Q: What does DFT-PBEsol give for NaLiAu$_2$Ge$_2$ (Imm2, orthorhombic)?
A: The volume is 18.7 A^3/atom.